Computed values

| crystal | functional | remark | valence band offset [eV] | offset between the conduction band minima [eV] |
|---|---|---|---|---|
| Ga$_3$InAs$_2$Sb$_2$ on Ga$_3$InAs$_4$ (ε = −1.2%) with cation-first stacking | Our DFT code (PBE) | positive if it keeps its carrier in the second material | -0.547 | -0.0776 |
| Al4AsSb3 on InAs at +0% strain, cation first | HSE06 with PBE spin-orbit shift and PBE potential alignment | positive if it keeps its carrier in the second material | -0.102 | 0.979 |
| AlGaIn2As4 on AlGaAsSb (ε = +0.25%) with cation-first stacking | Our DFT code (LDA) | positive if it keeps its carrier in the second material | 0.231 | -0.328 |
| Ga$_3$InP$_3$As on GaAs (ε = −1%) with cation-first stacking | VASP (PBE) | positive if it keeps its carrier in the second material | 0.315 | 0.144 |
| cation-first Mg$_2$Cd$_2$Se$_3$Te/In$_2$PAs at −0.6% strain with As–Cd pairs | VASP (PBE) | positive if it keeps its carrier in the second material | 0.876 | 0.181 |
| In4PAs3 on AlIn3As4 at +2.2% strain, cation first | VASP (PBE) | positive if it keeps its carrier in the second material | -0.0660 | -0.188 |
| MgSe on In$_2$PAs (ε = +0.5%) with cation-first stacking | Our DFT code (r2SCAN) | positive if it keeps its carrier in the second material | 1.75 | 0.943 |
| AlIn$_3$PAs$_3$ on AlIn$_3$As$_4$ (ε = +0.25%) with cation-first stacking | VASP (PBE) | positive if it keeps its carrier in the second material | 0.0568 | 0.109 |